{"compound": "TiAs2S6", "space_group": "R3", "system": "-0.75% biaxial strain in the (0001) plane", "method": "HSE06+D3", "calculated direct gap Eg,dir [eV]": 2.290, "energy difference ΔE with respect to the unstrained lattice [meV/atom]": 1.010, "direction-averaged in-plane stress σip (positive for tension) [GPa]": -0.653}
{"compound": "Ba1 O6 Pb1 W1", "space_group": "P312", "method": "DFT (r2SCAN)", "remark": "without LO-TO splitting", "maximum zone-center phonon frequency (no LO-TO splitting) [1/cm]": 765}